ScZrN (P3m1), O substituting for N, 1 in 9 | DFT-PBEsol | substitutional energy -1.76 eV
Cd3STe2 (Imm2), neutral v_S, 30-atom cell, μi = μi(pure element) | DFT-r2SCAN | E_f 2.86 eV
AgIn2 (Fm-3m), neutral Ag vacancy, 24-atom cell | DFT-HSE06 (remark: doubtful) | electronic density of states near the Fermi level (within about 0.4 eV) 0.320 states/eV per atom
ScBN2(11-20) surface (P3m1), 4.6 Å thick layer | DFT-HSE06 | ionization energy 3.73 eV
Cd3Hg2Se5 (R3m), Cu_Cd (site 3 of 3), x_Cu = 16.7% | DFT-r2SCAN | unit cell dimension a 4.299 angstrom | lattice parameter c 52.77 angstrom | ⟨d⟩ from the doped site to its 4 NNs 2.492 angstrom | volume change per atom -3.361 %
tellurium trioxide (TeO3) (R-3c), Li_Te, 1 out of 8 | HSE12s | calculated E_LUMO − E_HOMO 0.595 eV | M_tot per cell 5 Bohr magnetons | largest atomic spin magnetic moment 0.674 Bohr magnetons
Sn6GeSi9 (Cm), neutral v_Si (site 7 of 9), 48 atoms per supercell | DFT-PBEsol (remark: doubtful: a label or description may not fit the structure that was computed) | mean radial shift ⟨Δr⟩ of the defect's first neighbours (negative if inward) -0.465 angstrom
ScZrZn3, (010)-oriented film, ~13 Å thick, indexed on the ordered crystal's axes, outermost Sc replaced by Mg | DFT-PBEsol | average nearest-neighbor distance ⟨dNN⟩ 2.617 angstrom | thickness between the outermost atoms 10.62 angstrom | distance from a substituted site to the nearest host atom in the film 2.782 angstrom
AlGa3S4I4 (Cm) | DFT (LDA) | orientationally averaged effective hole mass (harmonic average) 0.791 m0
RuIrO4(010) surface (Cmmm), 6.3 Å thick layer | DFT (LDA) (remark: doubtful: it includes the strain energy of another functional's geometry) | surface formation energy 1.79 J m-2
TiBi2, (101)-oriented film, approximately 9 Å thick, with As on the outermost Bi sites | DFT-PBEsol | electronic density of states near the Fermi level (within about 0.2 eV) 0.685 states/eV per atom
BaLa5Sb6 (C2/m) | BEEF-vdW | electronic density of states near the Fermi level (within about 0.4 eV) 0.614 states/eV per atom